PBEsol+DMFT predicts that Pd$_{W}$ in ω-tungsten diboride (with 25% palladium) has a maximum PM-phase persistent d-shell moment of 0.012 Bohr magnetons and a highest instantaneous on-site magnetic moment of the d electrons of 0.860 Bohr magnetons.

DFT (r2SCAN) predicts that the (100) facet of rutile-type ruthenium oxide (film thickness 4.5 Å) has a work function φ of 5.52 eV. As measured, RuO2 (tetragonal, P42/mnm) has a work function of 5.2 eV.